Computed values

| Compound | Symmetry | Case | Functional | Remark | Result |
|---|---|---|---|---|---|
| Cs2PdH4 | P42/mnm | neutral H interstitial, 28-atom cell | TASK | - | net spin moment of the cell 1 μB; largest spin moment on one atom 0.332 μB |
| NaLiMnBr4 | No. 82 | - | HSE06 | - | energy of formation -1.6 eV/atom |
| Sc5O2 | No. 2 | vanadium replacing scandium (site 3 of 3), substituted fraction x = 1/20 | PBEsol | - | substitution energy 1.2 eV |
| BaZn2Ga6 | No. 123 | neutral H_{i}, 36-atom supercell, elemental reference states | PBEsol | - | defect formation energy 0.4 eV |
| TiCr2 | Fd-3m | W substituting for Ti, 1 in 8 | PBEsol+SOC | - | density of states within about 0.4 eV of the Fermi level 0.665 states/eV per atom |
| Ir3RhAl4 | No. 139 | - | rev-vdW-DF2 | - | density of states within about 0.4 eV of the Fermi level 0.330 states/eV per atom |
| Cu2CdSiSe3Te | Cm | (010) surface, 4.1 Å film | HSEsol | - | calculated smallest direct gap 2.456 eV |
| NbPdZn2 | No. 123 | (110) surface, 6.1 Å thick | HSE06 | doubtful: it includes the strain energy of another functional's geometry | surface energy 1.7 J/m2 |
| Ge3C5 | No. 8 | - | r2SCAN | doubtful: the cell and its end members may not have kept one structure | energy of mixing from Ge and C in the P63/mmc structure 662.0 meV/atom |
| NaICl2 | No. 166 | - | HSE06 | - | calculated widest gap near the Fermi level 2.634 eV; calculated gap between filled and empty levels 2.634 eV |
| Mg6Ir4ZnCdSi4 | No. 8 | - | PBEsol | - | energy of formation -0.5 eV/atom |
| NbPd4 | No. 87 | (100) surface, 15.6 Å thick | WC | doubtful: it includes the strain energy of another functional's geometry | surface energy 2.4 J/m2 |
| Sc3AgAl3Ge2 | No. 189 | (10-10) surface, 11.7 Å thick | LDA | - | work function 3.4 eV |
| Zr4IrPtNi2Ge8 | No. 8 | - | MACE-MPA-0 (machine-learned potential) | - | shear modulus (Hill average) 37.10 GPa; Young's modulus (Hill average) 98.67 GPa; highest zone-centre vibration of the computed cell 212.2 cm⁻¹; energy of mixing from Zr2PtNiGe4 and Zr2IrNiGe4 in the Pm structure -0.611 meV/atom; Poisson's ratio (Hill average) 0.330; longitudinal speed of sound in a polycrystal 4.155 km/s |
| Mn2ZnC | No. 160 | (11-20) surface, 7.0 Å thick | r2SCAN | - | net moment 1.4 μB/atom |
| Y5Pt4 | C2/m | - | PBEsol | - | volume 23 Å³/atom |